crystal, symmetry, case, functional, remark, ¹³C hyperfine A-tensor eigenvalue closest to zero [MHz], A(¹³C) principal value (second largest in magnitude) [MHz], largest-magnitude principal component of the carbon-13 HFC tensor [MHz], core spin-polarisation contribution to the ¹³C Fermi contact term [MHz]
3C-SiC, F4̄3m, "hydrogen at an interstitial site paired with the silicon vacancy, 3C polytype, charge 0, spin 3/2, about C3v symmetry, nucleus: C with 3 Si at 1.85 Å, with the most spin, mean of 3 alike", DFT-HSE06, a state with opposed spins is lower; not HSE06's ground state, 11.9, 12.1, 76.2, -24.6